Simulation summary

According to r2SCAN+rVV10, the ML SnS2/ML Ga2Se3 vdW heterostructure (Ga2Se3 in the polar α-In2Se3 phase) (1×1 on 1×1 cells, the polar layer strained to fit) (remark: not checked against measurements) has a magnitude of the electrostatic potential step across a lone α-In2Se3-type Ga2Se3 layer on this lattice of 1.361 V.